DFT results

Compound	Symmetry	Method	ΔHf [eV atom⁻¹]
La4PNS2	P2/m	r²SCAN	-2.03
Rb3Pa2O5F2	I4/mmm	r²SCAN	-3.27
La4Au5Zn3	Pm	r²SCAN	-0.77
Y6AuSe3S2	C2/m	r²SCAN	-1.94
LaCoGe	Pnma	r²SCAN	-0.53
Y2InN	R-3m	r²SCAN	-1.20
Nd3Au3Sb4	I-43d	r2SCAN+rVV10	-1.01
CaAg7Al5	Imm2	r²SCAN	-0.17
Ca2NiAu	Amm2	r²SCAN	-0.44
Sc4Np4O11	Pm	r2SCAN+U	-3.55
Na4BeH6	Cc	r²SCAN	-0.26
TlS2AtO8	C2/m	r²SCAN	-1.14
Ac2PH2Br	P-3m1	r²SCAN	-1.45
Pd3Pt2	I4/mmm	r²SCAN	-0.02
K2TlCuCl5	P4/mmm	r2SCAN+U+rVV10	-1.48
LiPaSnS4	Imma	r2SCAN+rVV10	-1.32